First-principles data

Formula	System	Method	Calculated E_g [eV]
Mo1 Te2	two-dimensional structure, under an in-plane biaxial strain of -0.5%	DFT-PBE	1.10